CaYAgTe3 (calcium yttrium silver telluride) [Pnma] by r²SCAN+rVV10 → mean phonon frequency ⟨ω⟩ for Ag atoms 85 1/cm, mean phonon frequency ⟨ω⟩ for Ca atoms 137 1/cm, mean phonon frequency ⟨ω⟩ for Y atoms 132 1/cm, mean phonon frequency ⟨ω⟩ for Te atoms 100 1/cm